DFT results

According to r2SCAN+U, MnAsO$_4$·H$_2$O (#15) has a theoretical minimum direct band gap of 2.29 eV.